Computed values

[DFT-PBEsol] Hg₃Ca (P6₃/mmc, no. 194): bulk resistivity at room temperature = 20 μΩ·cm
[DFT-PBEsol] Co₂LuGe₂ (I4/mmm, no. 139): bulk resistivity at room temperature = 17 μΩ·cm
[DFT-r2SCAN] Hg₃Pd₅ (Cmmm, no. 65): bulk resistivity at room temperature = 5 μΩ·cm
[DFT-PBEsol] ZrGa2 (Cmmm): bulk resistivity at room temperature = 20 μΩ·cm
[DFT-r2SCAN] Ti₂AsPo₂ (R3̄m, no. 166): bulk resistivity at room temperature = 62 μΩ·cm
[DFT-r2SCAN] Li2MgCd (Fm-3m): bulk resistivity at room temperature = 8 μΩ·cm
[DFT-PBEsol] LiPt2Be (Fm-3m): bulk resistivity at room temperature = 3 μΩ·cm
[DFT-r2SCAN] YMgCd2 (Fm-3m): bulk resistivity at room temperature = 11 μΩ·cm